Simulation summary

Compound	Symmetry	Functional	Result
Cr2CoB2	Immm	r2SCAN	Cr 3d projected DOS at the Fermi level (states/eV per Cr atom) 1.35; Co 3d projected DOS at the Fermi level (states/eV per Co atom) 1.18; B 2p projected DOS at the Fermi level (states/eV per B atom) 0.091
Sc5IrPt2In2	P4/mbm	r2SCAN	Sc 3d projected DOS at the Fermi level (states/eV per Sc atom) 0.75; Ir 5d projected DOS at the Fermi level (states/eV per Ir atom) 0.50; Pt 5d projected DOS at the Fermi level (states/eV per Pt atom) 0.098; In 5s projected DOS at the Fermi level (states/eV per In atom) 0.062; In 5p projected DOS at the Fermi level (states/eV per In atom) 0.31
Lu3Ir3Ga8	Immm	r2SCAN	Lu 5d projected DOS at the Fermi level (states/eV per Lu atom) 0.50; Lu 4f projected DOS at the Fermi level (states/eV per Lu atom) 0.003; Ir 5d projected DOS at the Fermi level (states/eV per Ir atom) 0.47; Ga 4s projected DOS at the Fermi level (states/eV per Ga atom) 0.030; Ga 4p projected DOS at the Fermi level (states/eV per Ga atom) 0.28
Pd15InSn4	P4/mmm	r2SCAN	Pd 4d projected DOS at the Fermi level (states/eV per Pd atom) 0.44; In 5s projected DOS at the Fermi level (states/eV per In atom) 0.19; In 5p projected DOS at the Fermi level (states/eV per In atom) 0.19; Sn 5s projected DOS at the Fermi level (states/eV per Sn atom) 0.12; Sn 5p projected DOS at the Fermi level (states/eV per Sn atom) 0.21
SrBi3	Immm	r²SCAN+rVV10	Sr 4d projected DOS at the Fermi level (states/eV per Sr atom) 0.26; Bi 6s projected DOS at the Fermi level (states/eV per Bi atom) 0.029; Bi 6p projected DOS at the Fermi level (states/eV per Bi atom) 0.52
CeNi2Sn2	P4/nmm	r2SCAN	Ce 5d projected DOS at the Fermi level (states/eV per Ce atom) 0.63; Ce 4f projected DOS at the Fermi level (states/eV per Ce atom) 0.68; Ni 3d projected DOS at the Fermi level (states/eV per Ni atom) 0.52; Sn 5s projected DOS at the Fermi level (states/eV per Sn atom) 0.031; Sn 5p projected DOS at the Fermi level (states/eV per Sn atom) 0.32
ordered V3W0.5Mo0.5	Amm2	r2SCAN	V 3d projected DOS at the Fermi level (states/eV per V atom) 1.13; W 5d projected DOS at the Fermi level (states/eV per W atom) 0.43; Mo 4d projected DOS at the Fermi level (states/eV per Mo atom) 0.42
V3WIr6	P2_1/m	r2SCAN	V 3d projected DOS at the Fermi level (states/eV per V atom) 0.75; W 5d projected DOS at the Fermi level (states/eV per W atom) 0.66; Ir 5d projected DOS at the Fermi level (states/eV per Ir atom) 0.41
Mn2Pd4GaSb	R-3m	r2SCAN	Mn 3d projected DOS at the Fermi level (states/eV per Mn atom) 0.26; Pd 4d projected DOS at the Fermi level (states/eV per Pd atom) 0.24; Ga 4s projected DOS at the Fermi level (states/eV per Ga atom) 0.067; Ga 4p projected DOS at the Fermi level (states/eV per Ga atom) 0.57; Sb 5s projected DOS at the Fermi level (states/eV per Sb atom) 0.10; Sb 5p projected DOS at the Fermi level (states/eV per Sb atom) 0.36
V12MoGe3	Pmmm	r2SCAN	V 3d projected DOS at the Fermi level (states/eV per V atom) 1.11; Mo 4d projected DOS at the Fermi level (states/eV per Mo atom) 0.25; Ge 4s projected DOS at the Fermi level (states/eV per Ge atom) 0.016; Ge 4p projected DOS at the Fermi level (states/eV per Ge atom) 0.11
Mg2PdSi2	P4/mbm	r2SCAN	Pd 4d projected DOS at the Fermi level (states/eV per Pd atom) 0.19; Si 3p projected DOS at the Fermi level (states/eV per Si atom) 0.28
Sc2W3Si4	Pnma	r2SCAN	Sc 3d projected DOS at the Fermi level (states/eV per Sc atom) 0.31; W 5d projected DOS at the Fermi level (states/eV per W atom) 0.53; Si 3p projected DOS at the Fermi level (states/eV per Si atom) 0.066
KPb2	P63/mmc	r2SCAN	Pb 6s projected DOS at the Fermi level (states/eV per Pb atom) 0.052; Pb 6p projected DOS at the Fermi level (states/eV per Pb atom) 0.49
Bi2CuZrS5	Cmc2_1	r²SCAN+rVV10	Bi 6s projected DOS at the Fermi level (states/eV per Bi atom) 0.006; Bi 6p projected DOS at the Fermi level (states/eV per Bi atom) 0.59; Cu 3d projected DOS at the Fermi level (states/eV per Cu atom) 0.039; Zr 4d projected DOS at the Fermi level (states/eV per Zr atom) 0.34; S 3p projected DOS at the Fermi level (states/eV per S atom) 0.073
Sr3Ti2O6	Immm	r²SCAN+U	Sr 4d projected DOS at the Fermi level (states/eV per Sr atom) 0.027; Ti 3d projected DOS at the Fermi level (states/eV per Ti atom) 0.48; O 2p projected DOS at the Fermi level (states/eV per O atom) 0.031
BaCa3Au4	P4/mmm	r2SCAN	Ba 5d projected DOS at the Fermi level (states/eV per Ba atom) 1.10; Ca 3d projected DOS at the Fermi level (states/eV per Ca atom) 0.59; Au 5d projected DOS at the Fermi level (states/eV per Au atom) 0.052
ScMoGe	Pnma	r2SCAN	Sc 3d projected DOS at the Fermi level (states/eV per Sc atom) 0.50; Mo 4d projected DOS at the Fermi level (states/eV per Mo atom) 0.66; Ge 4s projected DOS at the Fermi level (states/eV per Ge atom) 0.007; Ge 4p projected DOS at the Fermi level (states/eV per Ge atom) 0.10
La2AuSi	P2_1/m	r2SCAN	La 5d projected DOS at the Fermi level (states/eV per La atom) 1.50; La 4f projected DOS at the Fermi level (states/eV per La atom) 0.12; Au 5d projected DOS at the Fermi level (states/eV per Au atom) 0.10; Si 3p projected DOS at the Fermi level (states/eV per Si atom) 0.43
NbMoC	Fdd2	r2SCAN	Nb 4d projected DOS at the Fermi level (states/eV per Nb atom) 0.55; Mo 4d projected DOS at the Fermi level (states/eV per Mo atom) 0.70; C 2p projected DOS at the Fermi level (states/eV per C atom) 0.069
VW5Al2	P-4m2	r2SCAN	V 3d projected DOS at the Fermi level (states/eV per V atom) 0.60; W 5d projected DOS at the Fermi level (states/eV per W atom) 0.32; Al 3p projected DOS at the Fermi level (states/eV per Al atom) 0.099
HfNb2	I4/mmm	r2SCAN	Hf 5d projected DOS at the Fermi level (states/eV per Hf atom) 1.20; Nb 4d projected DOS at the Fermi level (states/eV per Nb atom) 1.15
BaZn2GaP	I4mm	r2SCAN	Ba 5d projected DOS at the Fermi level (states/eV per Ba atom) 0.19; Zn 3d projected DOS at the Fermi level (states/eV per Zn atom) 0.006; Ga 4s projected DOS at the Fermi level (states/eV per Ga atom) 0.020; Ga 4p projected DOS at the Fermi level (states/eV per Ga atom) 0.28; P 3p projected DOS at the Fermi level (states/eV per P atom) 0.10
Sc3Pd4Al	I4/mmm	r2SCAN	Sc 3d projected DOS at the Fermi level (states/eV per Sc atom) 0.62; Pd 4d projected DOS at the Fermi level (states/eV per Pd atom) 0.19; Al 3p projected DOS at the Fermi level (states/eV per Al atom) 0.51
Ba4TaP4	P4_2/nmc	r²SCAN+rVV10	Ba 5d projected DOS at the Fermi level (states/eV per Ba atom) 0.41; Ta 5d projected DOS at the Fermi level (states/eV per Ta atom) 0.30; P 3p projected DOS at the Fermi level (states/eV per P atom) 0.049
SrAuSb	P6_3/mmc	r²SCAN+rVV10	Sr 4d projected DOS at the Fermi level (states/eV per Sr atom) 0.011; Au 5d projected DOS at the Fermi level (states/eV per Au atom) 0.011; Sb 5s projected DOS at the Fermi level (states/eV per Sb atom) 0.006; Sb 5p projected DOS at the Fermi level (states/eV per Sb atom) 0.042
DyCo3B2	P6/mmm	r2SCAN	Dy 5d projected DOS at the Fermi level (states/eV per Dy atom) 0.19; Co 3d projected DOS at the Fermi level (states/eV per Co atom) 0.40; B 2p projected DOS at the Fermi level (states/eV per B atom) 0.18
Y2Rh3Ge	R-3m	r2SCAN	Y 4d projected DOS at the Fermi level (states/eV per Y atom) 0.45; Rh 4d projected DOS at the Fermi level (states/eV per Rh atom) 0.43; Ge 4s projected DOS at the Fermi level (states/eV per Ge atom) 0.032; Ge 4p projected DOS at the Fermi level (states/eV per Ge atom) 0.42
Sc5TiCo6	Cmmm	r2SCAN	Sc 3d projected DOS at the Fermi level (states/eV per Sc atom) 0.28; Ti 3d projected DOS at the Fermi level (states/eV per Ti atom) 0.45; Co 3d projected DOS at the Fermi level (states/eV per Co atom) 0.15
Ti6Si2S	P-62m	r2SCAN	Ti 3d projected DOS at the Fermi level (states/eV per Ti atom) 0.85; Si 3p projected DOS at the Fermi level (states/eV per Si atom) 0.13; S 3p projected DOS at the Fermi level (states/eV per S atom) 0.051
Zr2AgC	Cmcm	r2SCAN	Zr 4d projected DOS at the Fermi level (states/eV per Zr atom) 0.93; Ag 4d projected DOS at the Fermi level (states/eV per Ag atom) 0.052; C 2p projected DOS at the Fermi level (states/eV per C atom) 0.12
Sc2Fe2C3	C2/m	r2SCAN	Sc 3d projected DOS at the Fermi level (states/eV per Sc atom) 0.20; Fe 3d projected DOS at the Fermi level (states/eV per Fe atom) 0.45; C 2p projected DOS at the Fermi level (states/eV per C atom) 0.10
La3Au3Zn	C2/m	r2SCAN	La 5d projected DOS at the Fermi level (states/eV per La atom) 1.22; La 4f projected DOS at the Fermi level (states/eV per La atom) 0.14; Au 5d projected DOS at the Fermi level (states/eV per Au atom) 0.057; Zn 3d projected DOS at the Fermi level (states/eV per Zn atom) 0.007